Computed values

## Li2Ca2N (space group R-3m, #166)
r2SCAN+rVV10, for the best-conducting or the mean polarisation results
lowest plasmon resonance energy (max-conductivity or avg. polarization): 2.39 eV

## NdTa2O6 (space group Pmma, #51)
r2SCAN, for the best-conducting or the mean polarisation results
lowest plasmon resonance energy (max-conductivity or avg. polarization): 2.00 eV

## Sr8TiSb (space group P4/nmm, #129), wavelength: 555, thickness: 10
r2SCAN, for the best-conducting or the mean polarisation results
lowest plasmon resonance energy (max-conductivity or avg. polarization): 4.17 eV

## In4BiTe2 (space group I4_1/amd, #141)
r2SCAN+rVV10, for the best-conducting or the mean polarisation results
remark: above a zero of ε1 at 1.43 eV that is too damped to count
lowest plasmon resonance energy (max-conductivity or avg. polarization): 13.11 eV